orthorhombic indium silver antimonide (InAg₂Sb) [Pmm2, orthorhombic] | PBE+SOC (remark: doubtful: it includes the strain energy of another functional's geometry) | energy of mixing from Ag3Sb and In3Sb in the Pmm2 structure 31.72 meV/atom